Compound & Space group & System & Method & Result \\
\hline
Hg₃MgS₂Se₄Zn₂ & P1 & - & r2SCAN+D4 & directional harmonic mean hole mass ⟨1/m_h*⟩⁻¹ 0.220 m_0; mixing enthalpy with respect to Imm2 Mg₂ZnSSe₂ and Imm2 Hg₂ZnSSe₂ 2.367 meV per atom \\
Ni₂W & Immm & - & SevenNet-0 (machine-learned potential) & bulk elastic modulus 280 GPa \\
MnBeZn2O4 & I-42m & -2.4% uniaxial strain along [110], other dimensions held & r2SCAN+rVV10 & maximum local spin moment 4.134 μB; E_strained − E_unstrained 4.731 meV per atom; axial stress under uniaxial loading (tensile positive) -6.046 GPa \\
CuGeHf & P6₃/mmc & - & HSE06 & E_f -0.5 eV atom⁻¹ \\